First-principles data

According to r²SCAN, CdZnSiS4 (I-4) has a cell volume per atom of 22 Å^3/atom. At the r²SCAN level, Ta9W (P4/m) shows a compression modulus of 212 GPa.